DFT results

[HSE06 ΔSCF on r2SCAN+rVV10 geometries] bare a-InGaZnO₄, surface Zn atom (bonded to 3 O, and to Cl of the adsorbate; 1.5 Å below the adsorbate-free surface's top heavy atom; one of 2 alike) beside reacted SiMe3Cl (split into C3H9Si (on O) and Cl (on Zn)), coverage 0.86 per nm² (remark: its lab check passed, but had no case like this; one small patch, and a learned potential made the glass; other products may be lower): zinc 2p3/2 core-electron binding energy shift (ΔCEBE) from the same level in the substrate = 0.30 eV
[r2SCAN ΔSCF on r2SCAN+rVV10 geometries] ZnO(0001) (wurtzite, hydroxylated, 5.6 bridging OH/nm²), surface Zn atom (bonded to 3 O, and to Cl of the adsorbate; 1.3 Å below the adsorbate-free surface's top heavy atom) beside intact adsorbed MoO2Cl2, coverage 0.92 per nm² (remark: its lab check passed, but had no case like this; the slab has an unscreened polarization field; partly dissociated, with a bond stretched by over 18%; the slab's own field lowers the top's lines by roughly 0.2 eV against the substrate's; a bond of the surface opens): zinc 2p3/2 core-electron binding energy shift (ΔCEBE) from the same level in the substrate = 0.37 eV, initial-state contribution to the Zn 2p3/2 core-level shift relative to the substrate peak = 0.31 eV